First-principles data

L21 NbRu2Al (110), 8.7 Å slab / rev-vdW-DF2 (remark: doubtful: it includes the strain energy of another functional's geometry) / E_surf 2.82 J/m²
scandium orthophosphate (ScPO4) (I-4, no. 82), (100) surface plane, 8.6 Å slab / r2SCAN / E_surf 0.95 J/m²
IrNiSi2 (100) (Pmn2_1, no. 31), 3.5 Å slab / LDA (remark: doubtful: it includes the strain energy of another functional's geometry) / E_surf 2.29 J/m²
InAl2N3 (P3m1), (11-20) surface, 6.5 Å film / LDA (remark: doubtful: it includes the strain energy of another functional's geometry) / E_surf 1.95 J/m²
ZrOs (Pm-3m), (110) surface, 11.6 Å film / PBE / E_surf 2.35 J/m²
Cs2PtH6 (110) (Fm-3m, no. 225), 12.5 Å slab / PET-OMat-S (machine-learned potential) / E_surf 0.15 J/m²
Ga2PAs (P3m1), (11-20) surface, 3.9 Å film / PBE+D3(BJ) / E_surf 0.70 J/m²
MgCd2SeTe2 (11-20) (P3m1, no. 156), 6.8 Å slab / LDA (remark: doubtful: it includes the strain energy of another functional's geometry) / E_surf 0.40 J/m²
RuIr (11-20) (R-3m, no. 166), 6.7 Å slab / rev-vdW-DF2 (remark: doubtful: it includes the strain energy of another functional's geometry) / E_surf 3.44 J/m²
InTe (C2/m), (110) surface, 16.6 Å film / PBE (remark: doubtful: it includes the strain energy of another functional's geometry) / E_surf 0.10 J/m²
TiW4 (100) (C2/m, no. 12), 19.2 Å slab / EAM (force field) / E_surf 3.16 J/m²
β-tin Si (I41/amd), (110) surface, 11.8 Å film / PBEsol / E_surf 1.34 J/m² [measured: Si (Fd-3m): surface energy = 1.81 J/m² (single crystal, (110) face, double cantilever beam)]
HfTaO4 (11-20) (R-3m, no. 166), 7.1 Å slab / PBE / E_surf 0.94 J/m²
TiP (P63/mmc), (11-20) surface, 8.6 Å film / PET-OMat-S (machine-learned potential) / E_surf 1.61 J/m²
face-centered cubic cobalt (111), 10.2 Å slab / MEAM (force field) / E_surf 2.09 J/m² [measured: Co (Fm-3m): mean surface energy = 2.282 J/m² (high temperature, near melting point)]
Pt4Pd (100) (C2/m, no. 12), 12.0 Å slab / EAM (force field) / E_surf 2.29 J/m²
AlYO3 (11-20) (P3m1, no. 156), 9.9 Å slab / PBE (remark: doubtful: it includes the strain energy of another functional's geometry) / E_surf -0.34 J/m²
SnSi3C4 (P3m1), (11-20) surface, 4.8 Å film / PBEsol / E_surf 2.45 J/m²
Li2AgBr3 (010) (C2/m, no. 12), 12.0 Å slab / MACE-MPA-0 (machine-learned potential) / E_surf 0.20 J/m²
YScInN3 (110) (I4mm, no. 107), 4.7 Å slab / PBEsol / E_surf 0.98 J/m²
MgFeO2 (11-20) (R-3m, no. 166), 5.9 Å slab / MACE-MPA-0 (machine-learned potential) / E_surf 1.57 J/m²
rock-salt gadolinium antimonide (001), 15.3 Å slab / MACE-MPA-0 (machine-learned potential) / E_surf 0.60 J/m²
Zr2Ti2CrN5 (010) (Immm, no. 71), 4.4 Å slab / SevenNet-0 (machine-learned potential) / E_surf 1.18 J/m²
hcp yttrium (10-10), 9.3 Å slab / PBEsol / E_surf 1.08 J/m²
B1 strontium sulphide (001), 11.8 Å slab / PBE (remark: doubtful: it includes the strain energy of another functional's geometry) / E_surf 0.35 J/m²
HfPtSi2 (010) (Pmc2_1, no. 26), 13.6 Å slab / LDA (remark: doubtful: it includes the strain energy of another functional's geometry) / E_surf 2.75 J/m²
Pt2NiCd (010) (C2/m, no. 12), 6.9 Å slab / LDA / E_surf 2.07 J/m²
Ba2InBi (Amm2), (110) surface, 5.4 Å film / revPBE (remark: doubtful: it includes the strain energy of another functional's geometry) / E_surf 0.31 J/m²
LiFe6Ge4 (0001) (R-3m, no. 166), 6.4 Å slab / MACE-MPA-0 (machine-learned potential) / E_surf 1.44 J/m²
δ-hafnium mononitride (001), 11.4 Å slab / PET-MAD-S 1.6 (machine-learned potential) / E_surf 1.44 J/m²
W3Ge2Si4 (100) (C2/m, no. 12), 17.9 Å slab / PBEsol / E_surf 2.68 J/m²
dhcp aluminum (0001), 11.8 Å slab / EAM (force field) / E_surf 0.91 J/m² [measured: Al (Fm-3m): mean surface energy = 0.98 J/m² (crystal-vapor)]